Within DFT (PBEsol), rhombohedral dysprosium oxyfluoride is found to have a density of states N(E) averaged over approximately E_F ± 0.2 eV of 2.409 states/eV per atom, a spin polarisation of the electronic states near the Fermi level of -100 % and a largest local spin magnetic moment μ_spin of 4.841 μ_B.
In2PbSe2Te2 (space group I-4m2) was studied in DFT (PBEsol) (remark: doubtful: the average over energy may be far from the value at the Fermi level itself, and can even change the other way), where its density of states N(E) averaged over approximately E_F ± 0.2 eV equals 0.368 states/eV per atom.
Al2PtIrMg4 (space group P-6m2) (+2% biaxial strain in the (0001) plane) was studied in DFT (PBEsol), where its density of states N(E) averaged over approximately E_F ± 0.2 eV equals 0.502 states/eV per atom and its mean in-plane stress σ_∥ (positive = tensile) equals 3.943 GPa.
Within DFT-LDA, Ti3Re4Si (space group Pmmm) is found to have a density of states N(E) averaged over approximately E_F ± 0.2 eV of 0.828 states/eV per atom.
Ag2S (silver sulfide) (space group C2/m) (on the lattice of In2S) was studied in r2SCAN meta-GGA, where its density of states N(E) averaged over approximately E_F ± 0.2 eV equals 0.141 states/eV per atom.
Within r2SCAN+rVV10, MoPt (space group Pmma) (+3% biaxial strain in the (001) plane) is found to have a density of states N(E) averaged over approximately E_F ± 0.2 eV of 0.764 states/eV per atom and a ⟨v_F⟩ of 3.529 10⁵ m/s.
MoAs2 (molybdenum diarsenide) (space group C2/m) (+1% biaxial strain in the (010) plane) was studied in r2SCAN meta-GGA, where its density of states N(E) averaged over approximately E_F ± 0.2 eV equals 0.327 states/eV per atom, its total energy per atom referenced to zero strain equals 3.352 meV/atom and its mean in-plane stress σ_∥ (positive = tensile) equals 3.246 GPa.
Within BLYP, Ru3HfC (space group Pm-3m) is found to have a density of states N(E) averaged over approximately E_F ± 0.2 eV of 0.303 states/eV per atom.